According to ωB97X-D3(BJ), the transition state of the gas-phase oxidative addition Rh(Me-amd)(CO)2 + H2S → RhH(Me-amd)(SH)(CO)2 (singlet path; Me-amd: N,N'-dimethylacetamidinate) has a d(S–H) of the breaking bond of 1.65 Å, an order of the breaking sulfur-hydrogen bond from Mayer analysis of 0.46, a Rh···S separation in the nascent bond of 2.43 Å, a BO_Mayer(Rh–S) of the forming bond of 0.69, a Rh···H separation in the nascent bond of 1.65 Å and a BO_Mayer(Rh–H) of the forming bond of 0.51.

According to ωB97X-D3(BJ), the transition state of the gas-phase oxidative addition Pt(CH3)2(cod) + H2S → PtH(CH3)2(cod)(SH) (singlet path; cod: 1,5-cyclooctadiene) has a d(S–H) of the breaking bond of 1.59 Å, an order of the breaking sulfur-hydrogen bond from Mayer analysis of 0.52, a Pt···S separation in the nascent bond of 2.46 Å, a BO_Mayer(Pt–S) of the forming bond of 0.58, a Pt···H separation in the nascent bond of 1.67 Å and a BO_Mayer(Pt–H) of the forming bond of 0.48.